Calculated properties

[DFT (r2SCAN)] hexagonal Gd₅Sn₃ (P6₃/mcm), 155Gd nuclear gamma resonance (NGR) spectrum: ⟨δ⟩ relative to the SmPd₃ source = 0.42 mm/s